Computed values

Calculations on BaPbHf2O6 (space group P4/mmm) (-0.8% biaxial strain in the (001) plane) with DFT (r2SCAN) yield a calculated minimum direct energy gap of 4.142 eV.
Calculations on Li2TiO3 (space group C2/c) (biaxial ε∥ = -2.4%, (001) plane) with optB88-vdW (remark: doubtful) yield a harmonic mean of the directional hole effective masses of 1.283 mₑ.
With MACE-MPA-0 (machine-learned potential), we obtain for GaAlO3 (space group R3c) an E_form of -2.58 eV atom⁻¹.
With DFT-PBEsol, we obtain for CdFe2O4 (space group I41/amd) (+1.5% shear strain between [110] and [001]) a largest local spin magnetic moment μ_spin of 3.656 μ_B, an energy relative to the unstrained structure of 0.464 meV per atom and a shear stress of 0.865 GPa.
With GFN1-xTB (tight binding), we obtain for WC-type VN (uniaxial strain ∥ [1-100]: +3%) a frequency of the lowest Γ-point optical mode (negative values denote imaginary frequencies) of 359.2 cm^-1.
Calculations on Ir2ZnB2 (space group I4/mmm) (under biaxial strain of -3.6% in the (001) plane, other dimensions fixed) with WC (remark: doubtful) yield a ⟨σ∥⟩ (tension positive) of -24.40 GPa.
With DFT-PBE, we obtain for AgLiClBr (space group P3m1) (+3% biaxial strain in the (10-10) plane, other dimensions held) an energy relative to the unstrained structure of 6.110 meV per atom and a ⟨σ∥⟩ (tension positive) of 1.376 GPa.
With DFT-PBEsol, we obtain for B2 MgLi (space group Pm-3m) a C44 of 29.23 GPa, a Poisson's ratio from the Hill-averaged bulk and shear moduli of 0.230, a polycrystalline longitudinal sound velocity of 6.141 km/s, a transverse wave speed cT in a polycrystalline solid of 3.635 km/s and a θD from the mean sound velocity of 442.4 K.
Calculations on Mg2CuCd (space group Fm-3m) (on the lattice of Mg2AuCd) with DFT-PBEsol yield a C44 of 42.70 GPa and a Poisson's ratio from the Hill-averaged bulk and shear moduli of 0.328.
Calculations on PbGe3S4 (space group Cm) with DFT (r2SCAN) (remark: doubtful: it includes the strain energy of another functional's geometry) yield an E_form of -0.33 eV atom⁻¹.
Calculations on a two-dimensional (2D) nanosheet of ZrS2 with DFT-PBE yield a VBM depth below vacuum of 6.46 eV.
Experiment gives unstrained GaN (wurtzite, P63mc) an electronic permittivity of 5.2 (averaged over three Cartesian directions) and a refractive index of 2.33 (visible range). With DFT-PBE, we obtain for GaN (under biaxial strain of +3% in the (0001) plane, other dimensions fixed) (remark: doubtful) a ⟨ε∞⟩ of 6.509 and an orientationally averaged refractive index in the long-wavelength limit of 2.551.
With PET-OMat-S (machine-learned potential), we obtain for In2B2AsSb3 (space group Pmm2) (remark: doubtful: it relaxed to a cell whose proportions differ from the given one's by over 8%; without LO-TO splitting) a highest phonon wavenumber at q = 0 (without LO–TO splitting) of 486 cm^-1.
Calculations on L12 LiAl3 with DFT-PBEsol yield a V/N of 16.1 Å^3/atom.
Calculations on Sc3InN4 (space group C2/m) with rev-vdW-DF2 yield a calculated bandgap of 1.00 eV.
With PET-OMat-S (machine-learned potential), we obtain for Ca3Ag3AsP2 (space group P3) a bulk modulus B of 64 GPa.
Calculations on PdAgCoIn (space group P3m1) with PET-OMat-S (machine-learned potential) yield a shear modulus (VRH average) of 28.67 GPa, an aggregate Young's modulus Y (VRH) of 78.68 GPa, a C11 of 119.5 GPa, a C12 of 86.95 GPa, a C13 of 85.91 GPa and a C33 of 182.9 GPa.
With PET-MAD-S 1.6 (machine-learned potential), we obtain for VNbCB (space group R3m) (uniaxial strain ∥ [0001]: +1%) an energy relative to the unstrained structure of 1.279 meV per atom and a σ (uniaxial, tension positive) of 3.859 GPa.
Calculations on Zr4Mo5Fe3 (space group C2/m) with PET-OMat-S (machine-learned potential) yield an E_form of -0.12 eV atom⁻¹.
Calculations on CdSn2ZnO4 (space group Imm2) (external pressure of 3 GPa) with DFT (LDA) yield an effective mass of electrons of 0.65 mₑ.
With revTPSS, we obtain for PtCoGe2 (space group Pmc2_1) a DOS within ~0.2 eV of EF of 0.251 states/eV per atom.
With PBE+rVV10L, we obtain for WMo2ReS8 (space group P-6m2) a DOS within ~0.4 eV of EF of 0.253 states/eV per atom.
Calculations on Nb3WS8 (space group Cmmm) (at 6 GPa) with DFT (r2SCAN) yield a DOS within ~0.4 eV of EF of 0.534 states/eV per atom.
Calculations on MoSi2-type Hf2Cu (space group I4/mmm) with PBE+SOC yield a DOS within ~0.2 eV of EF of 0.481 states/eV per atom and an average band velocity magnitude at EF of 3.968 10⁵ m/s.